1. R-3m Ba3Nb2O8(0001) on Pn-3m Cu2O(111): r²SCAN+rVV10 work of interfacial separation 1.03 J m-2, shortest nearest-neighbor distance across the interface 1.86 Å, dipole potential step across the interface -2.93 eV